{"compound": "Ga at the Si site near the SiO2-on-Al0.25Ga0.75N polar-face interfaces", "system": "a-SiO2/Al0.25Ga0.75N(000-1) N-face, interface 2, 1.2 Å into the a-SiO2, site bonded to 1 N and 3 O", "method": "DFT-HSE06", "remark": "one site in one model; a metastable level; this method missed its lab check", "(0/-1) charge transition level above the VBM of Al0.25Ga0.75N [eV]": 0.72, "CTL (0/-1) depth below the Al0.25Ga0.75N CBM [eV]": 3.00, "Fermi level above the amorphous SiO2 VBM at which charge states 0 and -1 have equal formation energy [eV]": 1.58, "trap depth below the conduction band of amorphous SiO2, 0/-1 transition [eV]": 5.89}
{"compound": "amorphous indium zinc oxide with an atomic In:Zn ratio of 1:3", "system": "O atom (bonded to 2 In and 2 Zn; 3.18 Å from the defect) at interstitial H (charge +1; as a hydroxyl; nearest metals Zn at 2.4 Å, Zn at 2.4 Å, Zn at 2.6 Å, In at 2.6 Å and In at 2.9 Å)", "method": "LAK on r2SCAN geometries", "remark": "such values missed their lab check; a learned potential made the glass", "¹⁷O quadrupolar coupling constant C_Q [MHz]": 2.27}